Computed values

| compound | functional | energy relative to the initial configuration [eV] |
|---|---|---|
| Si: the Si(001) surface with 1 B, 1 Cl and 4 H added, structure 21b920 | r2SCAN | -0.20 |
| HfO2: monoclinic HfO2 with 1 O and 3 H added, in charge state −1, structure 1401f5 | PBEsol | -1.83 |
| AlN: AlN with 1 C, 2 Sc and 1 H added, and 2 Al and 1 N removed, in charge state +1, structure 5f4126 | PBEsol | -0.85 |
| SiO2: α-quartz with 1 B added, and 1 O and 1 Si removed, in charge state −1, structure c30c66 | PBEsol | -1.02 |
| InAs: the InAs(110) surface with 1 O and 1 Si added, structure 289dc5 | PBEsol | 0.26 |
| SiC: 4H-SiC with 3 H added and 1 Si removed, in charge state +1, structure 05eeeb | PBEsol | -8.09 |
| TiN: the TiN(001) surface with 1 N and 4 O added, structure fa8ba9 | PBEsol | -5.69 |
| Cu: the Cu(111) surface with 1 F and 2 S added, structure 967d62 | r2SCAN | -0.23 |
| GaN: GaN with 1 C and 3 F added, in charge state −1, structure 75c2be | PBEsol | -2.36 |
| MoS2: monolayer MoS2 with 1 Mo, 1 O and 2 H added, structure 3004a1 | PBEsol | -0.36 |
| Ru: the Ru(0001) surface with 3 C and 1 O added, structure da8cc5 | r2SCAN | -0.65 |
| BN: monolayer hexagonal BN with 1 O added, and 2 B and 1 N removed, structure eac2aa | PBEsol | 0.00 |
| In2O3: In2O3 with 2 Ga, 1 O and 1 Si added, and 3 In removed, in charge state −1, structure 5e1d85 | PBEsol | -0.34 |
| Al2O3: the α-Al2O3(0001) surface with 1 F, 1 O and 1 H added, structure 917537 | PBEsol | 1.00 |
| GaAs: GaAs with 2 N and 1 H added, and 2 As and 1 Ga removed, in charge state −2, structure c22bdf | PBEsol | 0.60 |
| InP: InP with 1 P, 1 Si, 1 Zn and 1 H added, and 2 In removed, structure b08dfa | r2SCAN | -3.44 |